Calculated properties

ordered HgSe$_{0.5}$Te$_{0.5}$ in R$\bar{3}$m | SevenNet-0 (machine-learned potential) | V/N: 27 Å³/atom
SnSi7C8 in P3m1, +4.5% shear strain between [11-20] and [0001] | GFN1-xTB (tight binding) | theoretical band gap: 1.6 eV
PbSe$_{3}$Zr in P6$_{3}$/mmc | DFT-PBE (remark: doubtful: it includes the strain energy of another functional's geometry) | enthalpy of formation: -0.8 eV per atom
diamond (carbon) | DFT-HSE06 | theoretical min. direct gap: 7.073 eV [expt.: smallest direct gap = 7.12 eV (diamond, onset of direct absorption, natural diamond, optical absorption)]
pyrite-type magnesium ditelluride, -1.5% (111) biaxial strain | DFT-PBEsol | conduction-band effective mass: 0.38 m_e
Co$_{7}$Mo$_{3}$Ti$_{3}$ in R3m | r2SCAN+rVV10 | electronic DOS in a window of about ±0.4 eV centered on the Fermi energy: 1.266 states/eV per atom
Al2PAs in R3m | PET-OMAD-S+D3(BJ) (machine-learned potential) | bulk modulus: 80 GPa
ordered W$_{0.5}$Mo$_{0.5}$Si$_{2}$ in Cmmm | DFT-PBEsol | V/N: 13 Å³/atom